Simulation summary

Crystal	Space group	Theory	Modulus of rigidity (G) [GPa]	E [GPa]
MoB2O6	P1	r2SCAN	30	72
NaFeO₃	No. 63	r2SCAN	76	189
Cs₄Cu₄MgCoAlF₂₄	No. 10	r2SCAN+U	23	58
CuZnGaS₃	No. 20	r2SCAN	38	99
V₂CrH₆	No. 71	r2SCAN	76	186
Hf₂TiNbGa₂	No. 115	r2SCAN	54	143
LiYZrON₂	No. 44	r2SCAN+rVV10	98	244
Fe₉Sn	No. 65	r2SCAN	57	153
Li₂Ca₉Ni₂Pd₅N₄	No. 25	r2SCAN	34	87
V₅Mn₄C₂	No. 139	r2SCAN	110	260
NiMn2O4	Cm	r2SCAN+U	53	145
LuScVFe₃	No. 198	r2SCAN	62	154
Na₇In₂IO₁₀	No. 12	r2SCAN	46	116
Mn9Ir4Pd7	P4/m	r2SCAN	83	213
KSr₂Ti₂OsO₉	No. 164	r2SCAN+U	111	279
MnTlAs	P4/nmm	r2SCAN	9	24
LiZnIn₃Bi₄	No. 111	r2SCAN+rVV10	18	46
Cs₄Mn₃(AsF₆)F₉	No. 129	r2SCAN+U	15	37
CoB₂O₄	No. 1	r2SCAN+U	103	259
ThCo	No. 141	r2SCAN	19	54
monoclinic CrS	-	r2SCAN	37	95
TlFeTe₂	No. 12	r2SCAN+rVV10	8	22
Li2FeN2	Ibam	PBEsol	59	148
CuVO₃	No. 161	r2SCAN+U	36	100